DFT results

| Crystal | Symmetry | System | Theory | Remark | Defect formation energy [eV] |
|---|---|---|---|---|---|
| Sc2SiS | Cmcm, No. 63 | neutral Si vacancy, silicon chemical potential at its upper limit | DFT (r2SCAN) | - | 2.31 |
| GdVO3 | Pnma, No. 62 | neutral Gd vacancy, gadolinium chemical potential at its upper limit | r2SCAN+U | - | 6.81 |
| LiZn(CO3)(OH) | Pmn21, No. 31 | neutral O vacancy, under O-rich growth conditions, 2a site at x = 0, y = 0.53, z = 0.94 | DFT (r2SCAN) | - | 3.75 |
| LiBC4N4 (lithium tetracyanoborate) | P-43m, No. 215 | neutral Li vacancy, lithium chemical potential at its upper limit | DFT (r2SCAN) | - | 8.07 |
| LaNi5Sn | P63/mmc | neutral Ni vacancy, site 2d at 1/3 2/3 0.75, Ni-rich | DFT (r2SCAN) | - | 0.26 |
| delta2-molybdenum mononitride | - | neutral N vacancy, nitrogen chemical potential at its upper limit | DFT (r2SCAN) | Another defect let the crystal relax to a form that is 27 meV per atom lower, so the crystal is unstable at 0 K, and these numbers are for the undistorted form | 1.68 |
| scheelite SrWO4 | I41/a | neutral O vacancy, O-rich | DFT (r2SCAN) | - | 5.70 |
| Ruddlesden-Popper bilayer calcium ruthenate | - | neutral O vacancy, Wyckoff position 8b (0.12, 0.45, 0.85), in the O-rich limit | DFT (r2SCAN) | - | 3.94 |
| Ta4SiTe4 | Pbam, No. 55 | neutral Si vacancy, silicon chemical potential at its upper limit | r2SCAN+rVV10 | - | 5.11 |